{"compound": "AlH3", "space_group": "R-3c", "system": "at 5 GPa", "method": "DFT-PBEsol", "electron effective mass [m₀]": 0.33}